Simulation summary

| Formula | Space group | Theory | Result |
|---|---|---|---|
| V5Mn6Ga | Immm | DFT-r2SCAN | calculated bandgap 0.00 eV |
| Ir2TiSn | #139 | DFT-r2SCAN | K0 237 GPa |